Calculated properties

compound & space group & case & method & remark & result \\
\hline
In$_{2}$Ag$_{2}$GeO$_{6}$ & C2/m, #12 & - & PBEsol & - & lowest Γ-point phonon frequency excluding acoustic modes (imaginary reported as negative) 41.00 cm-1 \\
intermetallic YTi$_{2}$Ru$_{3}$ & P4/mmm, #123 & (110) slab, 4.4 Å film & r2SCAN & - & mean nearest-neighbour distance 2.520 Å; slab thickness d between the centres of the outermost atoms 2.703 Å; smallest interatomic separation 2.416 Å \\
Mn3WO6 & R3 & Ag substituting for Mn (site 2 of 3), 1 in 12 & HSE06 & - & computed ε(lowest unoccupied) − ε(highest occupied) 2.167 eV; total spin moment per cell 16 Bohr magnetons; maximum site-projected spin moment 4.545 Bohr magnetons \\
intermetallic MnPd$_{5}$Ga & P4/mmm, #123 & point defect $\mathrm{Ag_{Pd}}$ (12-fold site), 1 in 20 & r2SCAN & doubtful: it includes the strain energy of another functional's geometry & substitution energy 0.10 eV \\
intermetallic Ca$_{6}$PdBi$_{2}$ & P$\bar{6}$2m, #189 & (10$\bar{1}$0) slab, 21.7 Å film & PET-OMat-S (machine-learned potential) & - & surface energy σ 0.43 J/m² \\
intermetallic VMnIrNi & Pmmm, #47 & point defect $\mathrm{Vac_{Ni}}^{×}$, 32-atom cell & LDA & - & density of states within about 0.4 eV of the Fermi energy 0.868 states/eV per atom; spin polarisation near the Fermi level -0.08 %; total spin moment per cell 8.514 Bohr magnetons; maximum site-projected spin moment 1.503 Bohr magnetons \\
ZnMg$_{2}$S$_{2}$Se & Cmc2$_{1}$, #36 & - & PET-MAD-S 1.6 (machine-learned potential) & - & volume per atom 22.8 Å3/atom \\
Ag$_{2}$Ba$_{2}$SeTeF$_{2}$ & P4mm, #99 & point defect $\mathrm{Sb_{Te}}$, 1 in 4 & HLE16 & - & maximum site-projected spin moment 0.279 Bohr magnetons \\
Fe$_{2}$Sr$_{2}$CaBa$_{3}$O$_{12}$ & P$\bar{4}$, #81 & - & PBEsol & - & volume per atom 14.2 Å3/atom \\
hafnium vanadium tin oxide HfVSn$_{2}$O$_{8}$ & Immm, #71 & - & HISS & - & computed energy band gap 4.07 eV \\
Al$_{5}$Ga$_{3}$P$_{5}$As$_{3}$ & Cm, #8 & point defect $\mathrm{Cd_{Ga}}$ (site 3 of 3), 1 in 6 & HSE06 & - & substitution energy 1.73 eV \\
intermetallic BaIr$_{2}$PdGa$_{4}$ & R$\bar{3}$m, #166 & (11$\bar{2}$0) slab, 8.5 Å film & HSE06 & doubtful & density of states within about 0.2 eV of the Fermi energy 0.388 states/eV per atom \\